Calculated properties

AuIn2 [Fm-3m], Ru substituting for In, 6.25% Ru
functional: optB88-vdW
N(E) within ~0.4 eV of EF: 0.460 states/eV per atom